First-principles data

HSE06 gives Ru4Ir5 (I4/mmm) a cell volume per atom of 13.6 A^3/atom.

PBEsol predicts that FePt4PdAs (No. 123) (on the lattice of FePt4PdP) has a DOS near EF (about ±0.4 eV) of 0.526 states/eV per atom, a largest atomic spin magnetic moment of 3.328 μB, a K_MCA (> 0 for an easy axis) of -4.581 MJ/m³ and a local orbital moment on the most magnetic species of 0.026 μB.

PBEsol gives Bi2Te3 (No. 43) (+2% biaxial strain in the (100) plane) a strain energy Es of 2.859 meV per atom and an average in-plane normal stress (+ tensile, − compressive) of 0.661 GPa.

rSCAN gives Ta2Ni3 (P4/nmm) (+1% biaxial strain in the (001) plane) a DOS near EF (about ±0.2 eV) of 0.452 states/eV per atom.

MN15-L predicts that TiMnCo4 (No. 216) (+3% biaxial strain in the (001) plane) (remark: doubtful) has a DOS near EF (about ±0.2 eV) of 0.978 states/eV per atom, a spin polarization near EF of -56.17 % and a largest atomic spin magnetic moment of 4.066 μB.

TASK gives Sn3Pb5O8 (No. 107) a conduction-band effective mass of 0.37 mₑ.

r2SCAN gives CuZnGaSe3 (Cm) (Cm order with 57% unlike pairs) a heat of formation of -0.62 eV per atom.

HSEsol gives YNb2Al4 (I4/mmm) a calculated band gap of 0.00 eV.

r2SCAN predicts that Ga5Sb3S (P63/mcm) has a DOS near EF (about ±0.4 eV) of 0.415 states/eV per atom.

PET-MAD-S 1.6 (machine-learned potential) predicts that Sr2BaPBi (No. 123) has a lowest optical phonon frequency at Γ (imaginary shown as negative) of -52.01 cm⁻¹.

PBE0 predicts that ordered Zn0.875Hg0.125Se0.875Te0.125 (No. 156) (+2% uniaxial strain along [0001]) has a calculated minimum direct band gap of 1.603 eV.

r2SCAN gives ordered ZnS0.25Se0.75 (No. 6) a calculated band gap of 2.02 eV.

MACE-MPA-0 (machine-learned potential) predicts that RuPt3GeSi3 (No. 146) has a cell volume per atom of 14.4 A^3/atom.

MACE-MPA-0 (machine-learned potential) predicts that MnCo2Zn3 (Cmmm) (+1% biaxial strain in the (001) plane) has a cell volume per atom of 12.8 A^3/atom.

r2SCAN predicts that AgAl2AsSe2 (No. 119) has a cell volume per atom of 24.1 A^3/atom.

PBEsol predicts that MoAu2 (No. 63) has a heat of formation of 0.24 eV per atom.